Computed values

Crystal	Space group	Method	Remark	Energy of formation [eV per atom]
BiInSr	P6_3/mmc	LAK	doubtful: it includes the strain energy of another functional's geometry	-0.5
In8WSSe6	P3m1	rev-vdW-DF2	doubtful: it includes the strain energy of another functional's geometry	-0.2
Ag2CdSc	Fm-3m	revTPSS	-	-0.3
ordered Ga2Se0.5Te2.5	R-3m	optB88-vdW	-	-0.2
AlGaAs2	F-43m	GGA-PBE	-	-0.4
LaSi2Zn2	Imm2	PET-MAD-S 1.6 (machine-learned potential)	-	-0.4
GeSi3TiV	C2	revPBE	doubtful: it includes the strain energy of another functional's geometry	-0.4
F6InNiRb2	Fm-3m	PBE+U	-	-2.6
Pt3SSe7Ti	Pm	GGA-PBE	doubtful: it includes the strain energy of another functional's geometry	-0.5
Pt6SbP	I4mm	GGA-PBEsol	doubtful: it includes the strain energy of another functional's geometry	-0.1
NbSi8Ti2V	Amm2	DFT-LDA	doubtful: it includes the strain energy of another functional's geometry	-0.5
ordered PtIn1.5Ga0.5	P-4m2	GGA-PBE	-	-0.5